First-principles data

| Compound | Symmetry | Functional | Remark | Top optical phonon [cm⁻¹] |
|---|---|---|---|---|
| In7NP6 | Imm2 | PET-MAD-S 1.6+D3(BJ) (machine-learned potential) | without LO-TO splitting | 507 |